KCuScCl₆ (space group C2) | DFT-HSE06 | calculated Eg^dir: 3.12 eV
NiTeO₄ (space group Imma) | r2SCAN+U | calculated Eg^dir: 1.76 eV | calculated band gap with SOC: 1.77 eV
Na₂As₂Se₅ (space group C2/m) | DFT-HSE06 | calculated Eg^dir: 0.67 eV | calculated band gap with SOC: 0.59 eV
FrHfCl14 (space group P1) | DFT-HSE06 | calculated Eg^dir: 0.07 eV
NaLiNi₂F₆ (space group R3) | DFT-HSE06 | calculated Eg^dir: 6.31 eV
Na₂(SH)Br (space group P2₁/m) | DFT-r2SCAN | calculated Eg^dir: 4.04 eV
AgScCr₂O₈ (space group I4̄m2) | DFT-HSE06 | calculated Eg^dir: 1.77 eV | calculated band gap with SOC: 1.74 eV
Mn₄Nb₂O₉ (space group Cc) | DFT-HSE06 | calculated Eg^dir: 3.45 eV
AlTiTaO6 (space group P-31c) | DFT-HSE06 | calculated Eg^dir: 4.26 eV | calculated band gap with SOC: 3.98 eV | calculated smallest direct gap including spin–orbit coupling (SOC): 4.25 eV
YbFeON (space group Pca2₁) | DFT-HSE06 | calculated Eg^dir: 0.16 eV
LiCeCuS₃ (space group P2₁/m) | DFT-HSE06 | calculated Eg^dir: 1.18 eV | calculated band gap with SOC: 1.01 eV
Cs₂PdAuO₄ (space group Amm2) | DFT-HSE06 | calculated Eg^dir: 1.24 eV
Ba₃Fe₂HfO₈ (space group P3̄m1) | DFT-HSE06 | calculated Eg^dir: 4.29 eV | calculated band gap with SOC: 4.12 eV
Ba₂AgF₆ (space group Cmce) | DFT-HSE06 | calculated Eg^dir: 2.88 eV
TlLuSe₂ (space group R3̄m) | DFT-HSE06 | calculated Eg^dir: 2.51 eV | calculated band gap with SOC: 1.28 eV | calculated smallest direct gap including spin–orbit coupling (SOC): 2.35 eV
Ca₂Mg(NO₃)₆·12H₂O (space group R3̄) | DFT-HSE06 | calculated Eg^dir: 5.83 eV | calculated band gap with SOC: 5.83 eV
K₄Ca(CN₂)₃ (space group Im3̄m) | DFT-HSE06 | calculated Eg^dir: 5.25 eV | calculated band gap with SOC: 4.92 eV
ThPu₂I₆ (space group R3m) | DFT-HSE06 | calculated Eg^dir: 0.29 eV
Ag₂W₂O₇ (space group P1̄) | DFT-HSE06 | calculated Eg^dir: 2.94 eV | calculated band gap with SOC: 2.83 eV | calculated smallest direct gap including spin–orbit coupling (SOC): 2.91 eV
NaCaYCdF8 (space group I-4m2) | DFT-HSE06 | calculated Eg^dir: 7.55 eV | calculated band gap with SOC: 7.48 eV
C7H7BrSe (space group Pna21) | DFT-HSE06 | calculated Eg^dir: 3.95 eV | calculated band gap with SOC: 3.95 eV
AcCuIO6 (space group C2) | DFT-HSE06 | calculated Eg^dir: 3.50 eV | calculated band gap with SOC: 3.50 eV
RbKGeSeS₂ (space group C2/m) | DFT-HSE06 | calculated Eg^dir: 3.10 eV | calculated band gap with SOC: 2.85 eV
CuV(PO₄)₂ (space group P2₁/m) | DFT-HSE06 | calculated Eg^dir: 2.74 eV
FrNaPbF₆ (space group P312) | DFT-HSE06 | calculated Eg^dir: 5.66 eV | calculated band gap with SOC: 5.17 eV | calculated smallest direct gap including spin–orbit coupling (SOC): 5.27 eV
type-II clathrate Ge (space group Fd-3m) | GW (G₀W₀@r2SCAN) | calculated Eg^dir: 1.40 eV | quasiparticle residue at the top of the valence band: 0.77 | spectral weight of the quasiparticle peak at the CBM: 0.78 | calculated band gap with SOC: 1.40 eV | calculated smallest direct gap including spin–orbit coupling (SOC): 1.40 eV
Cs₃HoF₆ (space group C2/m) | DFT-HSE06 (remark: 4f levels left out) | calculated Eg^dir: 8.24 eV
Ba₂PdIrO₆ (space group C2/m) | DFT-HSE06 | calculated Eg^dir: 1.78 eV
C₁₀H₁₇N₇O₂ (space group P1̄) | DFT-HSE06 | calculated Eg^dir: 2.93 eV | calculated band gap with SOC: 2.91 eV
Na₃AcO₃ (space group Pm3̄m) | DFT-HSE06 | calculated Eg^dir: 1.72 eV | calculated band gap with SOC: 1.28 eV | calculated smallest direct gap including spin–orbit coupling (SOC): 1.28 eV
KMgNiIO6 (space group P312) | DFT-HSE06 | calculated Eg^dir: 3.98 eV | calculated band gap with SOC: 3.96 eV
BaMnSbF (space group P4/nmm) | DFT-HSE06 | calculated Eg^dir: 1.55 eV | calculated band gap with SOC: 1.45 eV